Simulation summary

| crystal | case | functional | remark | result |
|---|---|---|---|---|
| amorphous Si3N4 with 4.3 NH2 and 4.3 NH per nm² | (cyclopentadienyl)tris(dimethylamido)hafnium adsorbed on a full inhibitor layer of 1,2,4-triazole (bound by triazole + NH2* → C2H2N3* + NH3; 3.4 per nm²), less one molecule per cell,, 1.16 nm² cell, gas at 10 Pa | transition-state theory on rev-vdW-DF2//r2SCAN+rVV10 | not checked against measurements; one patch of a glass that a learned potential made; the slab has a lower form; with estimated vibrations | log10 of the equilibrium fractional coverage by the intact molecule, ignoring reactions (250 °C) -5.9 |
| amorphous SiO2 surface with an OH density of 4.1 nm⁻² | (cyclopentadienyl)tris(dimethylamido)hafnium adsorbed on a full inhibitor layer of benzotriazole (bound by benzotriazole + OH* → C6H4N3* + H2O; 2.1 per nm²), less one molecule per cell,, 1.45 nm² slab cell, gas phase at 10 Pa | transition-state theory on HSE06-D3(BJ)//r2SCAN+rVV10 | not checked against measurements; one patch of a glass that a learned potential made; the reference layer relaxed to a lower form; the slab has a lower form; with estimated vibrations | log10 of the equilibrium fractional coverage by the intact molecule, ignoring reactions (250 °C) -6.4 |
| bare W(110) | TiCl4 adsorbed, 1.13 nm² cell, gas at 10 Pa | transition-state theory on optB88-vdW//r2SCAN+rVV10 | not checked against measurements | log10 of the equilibrium fractional coverage by the intact molecule, ignoring reactions (250 °C) 0.0 |
| amorphous HfO2 with 6.7 OH per nm² | HfCl4 adsorbed on a full inhibitor layer of trimethoxy(phenyl)silane (bound by SiPh(OMe)3 + H* → SiC8H11O2* + CH4O; 2.5 per nm²), 1.19 nm² cell, gas at 10 Pa | transition-state theory on r2SCAN+rVV10 | not checked against measurements; one patch of a glass that a learned potential made; with estimated vibrations | log10 of the equilibrium fractional coverage by the intact molecule, ignoring reactions (250 °C) -5.4 |
| amorphous Al2O3 surface with an OH density of 7.2 nm⁻² | MoF6 adsorbed on a full inhibitor layer of acetic acid (bound by AcOH + OH* → C2H3O2* + H2O; 5.4 per nm²), 1.11 nm² slab cell, gas phase at 10 Pa | transition-state theory on r2SCAN+rVV10 | not checked against measurements; one patch of a glass that a learned potential made; the reference layer relaxed to a lower form; the slab has a lower form; with estimated vibrations | log10 of the equilibrium fractional coverage by the intact molecule, ignoring reactions (400 °C) -9.6 |
| bare Cu(111) slab | (cyclopentadienyl)tris(dimethylamido)hafnium adsorbed on a full inhibitor layer of trichloro(propyl)silane (bound by Si(nPr)Cl3 → SiC3H7Cl2* + Cl*; 2.0 per nm²), 1.48 nm² slab cell, gas phase at 10 Pa | transition-state theory on r2SCAN+rVV10 | not checked against measurements; with estimated vibrations | log10 of the equilibrium fractional coverage by the intact molecule, ignoring reactions (250 °C) -7.9 |
| bare Ru(0001) slab | HfI4 adsorbed on a full inhibitor layer of butylphosphonic acid (bound by BuPO3H2 → PC4H10O3* + ½ H2; 5.7 per nm²), 1.57 nm² slab cell, gas phase at 10 Pa | transition-state theory on optB88-vdW//r2SCAN+rVV10 | not checked against measurements; the reference layer relaxed to a lower form; with estimated vibrations | log10 of the equilibrium fractional coverage by the intact molecule, ignoring reactions (250 °C) -7.0 |
| bare Mo(110) slab | MoO2Cl2 adsorbed on a full inhibitor layer of pivalic acid (bound by tBuCOOH → C5H9O* + O* + ½ H2; 2.6 per nm²), 1.54 nm² slab cell, gas phase at 10 Pa | transition-state theory on r2SCAN+rVV10 | not checked against measurements; it binds more strongly between the inhibitors; with estimated vibrations | log10 of the equilibrium fractional coverage by the intact molecule, ignoring reactions (400 °C) -9.8 |